DFT results

We ran DFT-r2SCAN on Hf2BSb [P63/mmc] and found that its mean interband ε2 from 800 to 2500 nm is 26.
When Ru₃W [P6₃/mmc] is calculated with DFT-r2SCAN, the mean interband ε2 from 800 to 2500 nm is 54.
We ran DFT-r2SCAN on AuPd₅Si [P4/mmm] and found that its mean interband ε2 from 800 to 2500 nm is 29.
When Al₃In₄ZnBa₂ [P4̄m2] is calculated with DFT-r2SCAN, the mean interband ε2 from 800 to 2500 nm is 25.
When Ru₂SrSi₂ [Fddd] is calculated with DFT-r2SCAN, the mean interband ε2 from 800 to 2500 nm is 24.
When Sn₂Ga₃CuY₃ [P6̄2m] is calculated with DFT-r2SCAN, the mean interband ε2 from 800 to 2500 nm is 28.
When Ca4MgSn3 [I4/mcm] is calculated with DFT-r2SCAN, the mean interband ε2 from 800 to 2500 nm is 8.2.
We ran r²SCAN+rVV10 on PbLa₂Sb [Cmcm] and found that its mean interband ε2 from 800 to 2500 nm is 15.
When FeHoSi [P4/nmm] is calculated with DFT-r2SCAN, the mean interband ε2 from 800 to 2500 nm is 30.
When La3Pd2Pt2Ge4 [Immm] is calculated with DFT-r2SCAN, the mean interband ε2 from 800 to 2500 nm is 29.
When GaGeTe₃ [Cmc2₁] is calculated with r²SCAN+rVV10, the mean interband ε2 from 800 to 2500 nm is 10.
When SnAu₂Ba₂As [P6̄m2] is calculated with DFT-r2SCAN, the mean interband ε2 from 800 to 2500 nm is 12.
When Ti₃SbN [C2/m] is calculated with DFT-r2SCAN, the mean interband ε2 from 800 to 2500 nm is 37.
We ran DFT-r2SCAN on GaIrRuTa [I4̄m2] and found that its mean interband ε2 from 800 to 2500 nm is 4.8.
We ran DFT-r2SCAN on Sc4RuPd2In [R-3m] and found that its mean interband ε2 from 800 to 2500 nm is 28.
When Cu₄Ca₃Sb₄ [P3̄m1] is calculated with DFT-r2SCAN, the mean interband ε2 from 800 to 2500 nm is 8.9.
We ran DFT-r2SCAN on SnRu₂Ce₂ [Cmmm] and found that its mean interband ε2 from 800 to 2500 nm is 36.
When RhZrHf [P4/nmm] is calculated with DFT-r2SCAN, the mean interband ε2 from 800 to 2500 nm is 36.
When Pb₂Pt₃Se₂ [Cmcm] is calculated with DFT-r2SCAN, the mean interband ε2 from 800 to 2500 nm is 22.
When Cr3Mn [Immm] is calculated with DFT-r2SCAN, the mean interband ε2 from 800 to 2500 nm is 26.
We ran DFT-r2SCAN on InPd₅As [P4/mmm] and found that its mean interband ε2 from 800 to 2500 nm is 47.
We ran DFT-r2SCAN on GaAu₈Cu₆ [R3̄] and found that its mean interband ε2 from 800 to 2500 nm is 42.
We ran DFT-r2SCAN on CoMn₃ [P4/mmm] and found that its mean interband ε2 from 800 to 2500 nm is 19.
We ran DFT-r2SCAN on GaZn₂Pt₂Ti [Pmc2₁] and found that its mean interband ε2 from 800 to 2500 nm is 40.